Simulation summary

compound & theory & remark & result \\
\hline
adsorbed AlH(CH$_{3}$)$_{2}$ on the Al/Cu-terminated (001) facet of the η2 phase of CuAl (lattice parameters a > c > b) & rev-vdW-DF2 & - & ΔZPE of adsorption 0.06 eV; Bader charge on the adsorbate (net) -0.49 e; Δφ on adsorption at 1.23 nm² per adsorbate -0.12 eV; highest harmonic vibrational frequency of the adsorbate 3006 cm-1 \\
CH$_{3}$CH(CH$_{3}$)CH(CH$_{3}$)CH$_{3}$* on Al/Ru-terminated RuAl(110) & rev-vdW-DF2 & - & ΔZPE of adsorption -0.05 eV; Bader charge on the adsorbate (net) -0.01 e; Δφ on adsorption at 1.01 nm² per adsorbate -0.62 eV; highest harmonic vibrational frequency of the adsorbate 3022 cm-1 \\
MoO$_{2}$Br$_{2}$ surface species on tetragonal MoSi$_{2}$(110) with Mo and Si in the outermost layer & rev-vdW-DF2 & - & ΔZPE of adsorption 0.02 eV; Bader charge on the adsorbate (net) -1.90 e; Δφ on adsorption at 1.25 nm² per adsorbate 0.56 eV; highest harmonic vibrational frequency of the adsorbate 681 cm-1 \\
CH$_{2}$NH(ads) on Ni$_{2}$Al$_{3}$(10-11) with Al termination & rev-vdW-DF2 & - & ΔZPE of adsorption 0.06 eV; Bader charge on the adsorbate (net) -1.55 e; Δφ on adsorption at 1.21 nm² per adsorbate -0.18 eV; highest harmonic vibrational frequency of the adsorbate 3318 cm-1 \\
SiBr$_{3}$I on Si-terminated HfSi(210) (b < c < a setting) & rev-vdW-DF2 & an adsorbate has partly split; a pose with a barely broken bond is lower; some starts fell apart, so it may be short-lived & ΔZPE of adsorption -0.03 eV; Bader charge on the adsorbate (net) -1.10 e; Δφ on adsorption at 1.07 nm² per adsorbate 0.84 eV; highest harmonic vibrational frequency of the adsorbate 360 cm-1 \\
CHCCHCHCCH adsorbed on Rh(100) & rev-vdW-DF2 & - & ΔZPE of adsorption 0.04 eV; Bader charge on the adsorbate (net) -0.74 e; Δφ on adsorption at 1.16 nm² per adsorbate -0.58 eV; highest harmonic vibrational frequency of the adsorbate 3009 cm-1 \\
Al(CH3CH(CH2)CH3)Br2 adsorbed on Al-terminated D023-ZrAl3(110) & rev-vdW-DF2 & - & ΔZPE of adsorption -0.01 eV; Bader charge on the adsorbate (net) -1.11 e; Δφ on adsorption at 1.47 nm² per adsorbate 0.24 eV; highest harmonic vibrational frequency of the adsorbate 2990 cm-1 \\
cyclo[CH$_{2}$CH$_{2}$CH$_{2}$CH$_{2}$CH$_{2}$CH$_{2}$]* on C49-TiSi$_{2}$(021), Si termination, indexed with a < c < b & rev-vdW-DF2 & - & ΔZPE of adsorption 0 eV; Bader charge on the adsorbate (net) -0.06 e; Δφ on adsorption at 1.36 nm² per adsorbate -0.12 eV; highest harmonic vibrational frequency of the adsorbate 2956 cm-1 \\
CH$_{2}$CNH(ads) on NiAl(100) with Al termination & rev-vdW-DF2 & - & ΔZPE of adsorption 0.1 eV; Bader charge on the adsorbate (net) -1.65 e; Δφ on adsorption at 1.0 nm² per adsorbate -0.25 eV; highest harmonic vibrational frequency of the adsorbate 3286 cm-1 \\